Calculated properties

Calculations on tetragonal MnRh5Ag2 (No. 139) (with the lattice vectors of MnRh5Cu2) with PBEsol+DMFT yield a largest lasting moment of a d shell in the paramagnet of 2.367 μB and a largest instantaneous moment of a d shell of 2.941 μB.

Calculations on tetragonal Fe2PtPdNi2 (No. 123) with PBEsol+DMFT yield a largest lasting moment of a d shell in the paramagnet of 2.645 μB and a largest instantaneous moment of a d shell of 2.838 μB.

With PBEsol+DMFT, we obtain for MgY5Mn3Ni3 (Imm2) (on the lattice of MgSc5Mn3Ni3) a largest lasting moment of a d shell in the paramagnet of 2.498 μB and a largest instantaneous moment of a d shell of 2.875 μB.

Calculations on cubic HfMnCoRh (No. 216) (+0.5% uniaxial strain parallel to [001]) with PBEsol+DMFT yield a largest lasting moment of a d shell in the paramagnet of 3.851 μB and a largest instantaneous moment of a d shell of 3.963 μB.